Calculations on SrIn2Se2S2 (space group F222) with DFT-HSE06 yield a theoretical minimum direct band gap of 3.00 eV.
Calculations on BaAg<sub>2</sub>SiTe<sub>4</sub> (space group I-42m, no. 121) with DFT-HSE06 yield a theoretical minimum direct band gap of 0.61 eV.
With DFT-HSE06, we obtain for LiAlSiS<sub>4</sub> (space group C222<sub>1</sub>, no. 20) a theoretical minimum direct band gap of 3.58 eV.
Calculations on SrPb<sub>2</sub>Ge<sub>2</sub>O<sub>7</sub> (space group R-3c, no. 167) with DFT-HSE06 yield a theoretical minimum direct band gap of 4.49 eV.
Calculations on ordered Ga<sub>0.25</sub>Al<sub>0.75</sub>P (space group P3m1, no. 156) with DFT-HSE06 yield a theoretical minimum direct band gap of 2.77 eV and a theoretical SOC-corrected band gap of 2.41 eV.
Calculations on NaSb5Te8 (space group P2/m) with DFT-HSE06 yield a theoretical minimum direct band gap of 0.55 eV.
Calculations on Li<sub>6</sub>BeO<sub>4</sub> (space group P6<sub>3</sub>mc, no. 186) with DFT-HSE06 yield a theoretical minimum direct band gap of 6.79 eV.
Calculations on ordered SiTe<sub>0.5</sub>S<sub>1.5</sub> (space group P2<sub>1</sub>/c, no. 14) with DFT-HSE06 yield a theoretical minimum direct band gap of 2.79 eV and a theoretical SOC-corrected band gap of 2.69 eV.